DFT results

Q: What does PBEsol on HSE06 geometries give for W on the Hf site in ferroelectric orthorhombic hafnium oxide (charge -3, spin 1/2, about C1 symmetry, nucleus: Hf with 7 O at 2.05 to 2.25 Å, 3.62 Å from the atom with the most spin) (remark: the electron may be partly the host's own)?
A: The net unpaired spin inside the atomic Voronoi polyhedron is 0.010 electrons.

Task: estimate the PBEsol on HSE06 geometries result for S on the C site adjacent to a vacancy on the Si sublattice in 4H-silicon carbide (4H polytype, charge +1, spin 3/2, on the hexagonal site of Si and the quasi-cubic site of C, about Cs symmetry, nucleus: Si with 4 C at 1.84 to 1.89 Å, 1.84 Å from the atom with the most spin) (remark: a state with opposed spins is lower; the ground state is unsure).
Answer: net unpaired spin inside the atomic Voronoi polyhedron 0.015 electrons